First-principles data

BAs (#216), under uniaxial strain perpendicular to (111), in-plane lattice parameters fixed by DFT-PBEsol → true stress at 16.5% tensile strain 28.8 GPa, true stress at 18% tensile strain 27.6 GPa
ScN (Fm-3m), in tension along [111], other stresses relaxed by DFT-PBEsol (remark: past the first instability in r2SCAN) → true stress at 10% tensile strain 38.8 GPa, true stress at 12.5% tensile strain 47.4 GPa, true stress at 15% tensile strain 55.3 GPa, true stress at 17.5% tensile strain 62.5 GPa, true stress at 20% tensile strain 68.9 GPa, true stress at 22.5% tensile strain 74.4 GPa
TiAl3 (#139), D0₂₂, [110] uniaxial-stress tension (transverse and shear stresses zero) by RPBE → true stress at 15% tensile strain 17.8 GPa, true stress at 17.5% tensile strain 18.2 GPa, true stress at 20% tensile strain 17.7 GPa
NaCl (#225), [110] tensile deformation with full transverse and shear relaxation by DFT-PBEsol (remark: past the first instability in r2SCAN) → true stress at 37.5% tensile strain 5.09 GPa